DFT results

r²SCAN with HSE06 band edges gives Cu_Be in wurtzite beryllium oxide (space group P63mc) (remark: less sure for a partly filled d or f shell; the carriers may be the host's own; a charge may not be stable; the host's gap may be too narrow; this method missed its lab check) a (2+/+) level relative to the valence band maximum of 0.31 eV and a (2+/+) level's depth below the conduction band minimum of 9.25 eV.